First-principles data

Calculations on an Ir substitutional on Sn (IrSn) in rutile O2Sn (P4_2/mnm, No. 136) (charge +2, spin 1/2, about D2h symmetry, nucleus: Sn with 6 O at 2.05 to 2.08 Å, 5.87 Å from the atom with the most spin, mean of 4 alike) with HSE06 (remark: the isotropic part lacks core polarization) yield an isotropic ¹¹⁹Sn hyperfine coupling a of 7.69 MHz and an axial ¹¹⁹Sn hyperfine coupling b (A∥ = a + 2b) of -0.69 MHz.